Calculations on a (100)-oriented surface of thallium copper bismuth chloride (TlCuBiCl$_{6}$) (space group C2) (film 13.8 angstroms in thickness) with GAM yield a maximum local spin moment of 0.458 μB. With r²SCAN, we obtain for rubidium magnesium manganese chloride (RbMgMnCl$_{6}$) (space group C2) a maximum local spin moment of 3.764 μB. With PBEsol+SOC, we obtain for Mg3MnO4 (space group Cmmm) a maximum local spin moment of 4.366 μB and a max. abs. orbital moment on a single atom of 0.001 μB. With BLYP, we obtain for a (110)-oriented surface of cesium molybdenum oxide (CsMoO$_{3}$) (space group P2$_{1}$/m) (film 8.0 angstroms in thickness) a maximum local spin moment of 0.869 μB. With HISS, we obtain for a (010)-oriented surface of silver manganese chromium sulfide (Ag$_{2}$MnCr$_{2}$S$_{6}$) (space group C2/m) (film 15.4 angstroms in thickness) a maximum local spin moment of 3.682 μB. With vdW-DF2, we obtain for strontium molybdenum fluoride (SrMoF$_{6}$) (space group C2) a maximum local spin moment of 1.674 μB. Calculations on the (100) GdZnAsO surface (space group P4/nmm) (film 7.9 angstroms in thickness) with PBEsol yield a maximum local spin moment of 6.834 μB. With r2SCAN+rVV10, we obtain for quadruple perovskite CaCu3Mn4O12 (space group Im-3) (remark: doubtful: the cells may be in different spin or electronic states, so their differences needn't come from the stated change) a maximum local spin moment of 2.689 μB. Calculations on a (010)-oriented surface of vanadium titanium oxide (V$_{2}$Ti$_{2}$O$_{7}$) (space group P$\bar{1}$) (film 5.0 angstroms in thickness) with HSE06 yield a maximum local spin moment of 1.560 μB. Calculations on the (001) surface of NaCrF6 (space group Fm-3m) (4.1 Å film) with r²SCAN yield a maximum local spin moment of 0.883 μB. Calculations on a (010)-oriented surface of lead iron bismuth oxide (Pb$_{2}$FeBiO$_{6}$) (space group C2/m) (film 11.3 angstroms in thickness) with r2SCAN+rVV10 (remark: not the ground state) yield a maximum local spin moment of 2.330 μB. Calculations on a neutral P vacancy defect in TaPO$_{5}$ (space group P4/nmm) (28-atom host supercell) with r2SCAN-L (remark: doubtful: differences from other cells or methods may come from unequal k-meshes, smearings or other settings) yield a maximum local spin moment of 0.934 μB. Calculations on rubidium copper trichloride (space group C2/c) with PBEsol yield a maximum local spin moment of 0.506 μB. With HSE06, we obtain for a Bi dopant on an Ag site in delafossite silver gallium oxide (space group R$\bar{3}$m) (on 1 of 13 sublattice sites) (remark: doubtful: two programs disagree under PBEsol) a maximum local spin moment of 0.262 μB. With r²SCAN, we obtain for silver chromium titanium sulfide (AgCrTiS$_{4}$) (space group P2/m) a maximum local spin moment of 2.814 μB. Calculations on the (010) double perovskite Y$_{2}$CoMnO$_{6}$ surface (film 11.1 angstroms in thickness) with HSE06 yield a maximum local spin moment of 2.842 μB. With HISS, we obtain for titanium vanadium oxide (TiVO$_{4}$) (space group P2$_{1}$/m) a maximum local spin moment of 0.797 μB. With PBEsol+SOC, we obtain for CaPuO4 (space group R-3m) a maximum local spin moment of 2.134 μB and a max. abs. orbital moment on a single atom of 2.275 μB. Calculations on triclinic B2 Cu1 O6 Sn1 (space group P-1) with SOGGA11 yield a maximum local spin moment of 0.677 μB. With HSE06, we obtain for a (11$\bar{2}$0)-oriented surface of cobalt rhodium fluoride (CoRhF$_{6}$) (space group R$\bar{3}$) (film 5.0 angstroms in thickness) a maximum local spin moment of 3.129 μB. With HSE12s, we obtain for titanium copper fluoride (TiCu$_{2}$F$_{8}$) (space group P$\bar{3}$m1) a maximum local spin moment of 0.908 μB. Calculations on barium copper chromium telluride (BaCuCrTe$_{3}$) (space group P2$_{1}$/m) with r²SCAN yield a maximum local spin moment of 3.349 μB. Calculations on rhodium platinum zinc oxide (RhPt$_{2}$ZnO$_{6}$) (space group Cmmm) with HSE06 (remark: doubtful: the k-mesh, or the interpolation on it, may be too coarse) yield a maximum local spin moment of 0.319 μB. With HSE06, we obtain for manganese iron gallium nitride (Mn$_{2}$FeGaN) (space group P4/mmm) a maximum local spin moment of 3.023 μB. With AM05, we obtain for sodium cobalt selenide (Na$_{6}$CoSe$_{4}$) (space group P6$_{3}$mc) a maximum local spin moment of 2.258 μB. Calculations on a neutral Ca self-interstitial in calcium yttrium selenide (CaY$_{2}$Se$_{4}$) (space group P2/m) (28-atom host supercell) with SOGGA11-X yield a maximum local spin moment of 0.000 μB. Calculations on a (11-20) film of GdCuO2 (about 7 Å thick (on the ordered crystal's own axes)) with PBEsol yield a maximum local spin moment of 6.819 μB. With MS1, we obtain for Hf substituting for Bi in Ba2ScBiO6 (space group Fm-3m) (1 in 4) a maximum local spin moment of 0.099 μB. Calculations on barium rhodium bismuth oxide (Ba$_{3}$Rh$_{2}$BiO$_{9}$) (space group P$\bar{3}$m1) with rSCAN yield a maximum local spin moment of 0.882 μB. Calculations on a (100)-oriented surface of cadmium nickel fluoride (CdNiF$_{4}$) (space group Cmmm) (film 10.4 angstroms in thickness) with HSE06 yield a maximum local spin moment of 1.803 μB. With rVV10, we obtain for a neutral Nb vacancy defect in vanadium niobium oxide (VNbO$_{4}$) (space group P$\bar{6}$m2) (24-atom host supercell) a maximum local spin moment of 0.625 μB. With PBEsol, we obtain for the (100) surface of NpAl4 (space group Imma) (8.8 Å film) (remark: not the ground state) a maximum local spin moment of 3.709 μB.